Computed values

r²SCAN gives Np-237 Mossbauer data on monoclinic Cl10 Cs3 Np2 O1 (C2/m) a mean isomer shift δ with respect to NpAl₂ of -18 mm/s.
r²SCAN gives cubic Br1 Cu6 Ir1 O8 (Fm3̄m) a slope of E_g versus pressure of 1.1 meV/GPa, a calculated V(dE_g/dV) of -0.19 eV, a calculated hydrostatic deformation potential of the lowest direct gap (dE/d ln V) of -0.21 eV, a logarithmic volume derivative of the magnetic moment of 0.20 and a bulk modulus of 175 GPa.